DFT results

full-Heusler TaFe2Al (Fm-3m)
functional: DFT (LDA)
computed bandgap: 0.24 eV

NaBeP (P-6m2)
functional: PET-OMAD-S (machine-learned potential)
bulk elastic modulus: 51 GPa

Cd3S2Se (C2/c, #15)
functional: DFT-HSE06
computed smallest valence-to-conduction band gap at the same k-point: 0.738 eV

Ag2GaSn (P4/mmm, #123)
functional: DFT-r2SCAN
volume per atom: 19.4 Å³/atom

Cs2HgGeCl6 (Fm-3m, #225)
functional: DFT-r2SCAN
effective mass of electrons: 0.23 m0

CSi3 (Fmm2, #42)
functional: DFT-PBEsol
density of states within about 0.2 eV of the Fermi energy: 0.266 states/eV per atom
average electron speed at the Fermi level: 6.317 10⁵ m/s

TaTiSi2P2 (P4mm, #99)
functional: vdW-DF-cx
remark: doubtful: it includes the strain energy of another functional's geometry
ΔE_f: -0.75 eV per atom

SrPt2SiAl (I-4m2)
functional: MACE-MPA-0 (machine-learned potential)
bulk elastic modulus: 86 GPa

Be2Si2Bi3Sb (C2, #5)
functional: DFT-HSE06
volume per atom: 26.2 Å³/atom

SO2 (P212121, #19)
functional: r²SCAN+D3(BJ)
remark: doubtful
unit cell dimension a: 4.231 angstrom
b: 5.695 angstrom
lattice parameter c: 8.568 angstrom

BaTa2O6 (P-31m, #162)
functional: DFT-r2SCAN
volume per atom: 15.7 Å³/atom

BaPtO3 (Cmcm), on the lattice of SrPtO3
functional: DFT-r2SCAN
mean nearest-neighbor separation: 2.118 angstrom
average Ba-site bond length (8 nearest neighbors): 2.595 angstrom

InSnP (F-43m)
functional: DFT-PBEsol
volume per atom: 26.3 Å³/atom

Nb2Pd3 (Immm, #71), uniaxial [010] strain of +3%, laterally clamped
functional: WC
density of states within about 0.2 eV of the Fermi energy: 0.755 states/eV per atom

Sc2MgS4 (R3m, #160)
functional: DFT-PBEsol
static dielectric constant ε_0: 20.0

Rb2CaCl2I2 (I4/mmm, #139)
functional: DFT-HSE06
computed bandgap: 5.15 eV